Calculated properties

| compound | case | functional | remark | difference between the polarities in the two interfaces' mean electron barrier (polarized up minus down) [eV] | energy difference between the polarities (polarized up minus down) [J/m²] |
|---|---|---|---|---|---|
| (001)-oriented polar orthorhombic Hf0.5Zr0.5O2 (space group Pca2_1) between short-circuited (110)-oriented tungsten electrodes | 8 cation planes thick, ordered alloy, bcc W strained to fit the film, single domain, polarization counted from cubic fluorite, with Si in place of all the outermost cations at its top interface | PBEsol on r²SCAN+rVV10 geometries | not checked against measurements; an interface reacted | -0.45 | 0.14 |
| shorted metal-ferroelectric-metal structure of Pca2_1 Hf0.5Zr0.5O2(001) with Ti-terminated TiN(111) as top and bottom electrodes | 8 cation planes thick, ordered alloy, rock-salt TiN strained to fit the film, abrupt single-domain model, polarization counted from cubic fluorite, with 1/2 O removed for each outermost cation at its top interface | PBEsol on r²SCAN+rVV10 geometries | not checked against measurements | -0.03 | 0.00 |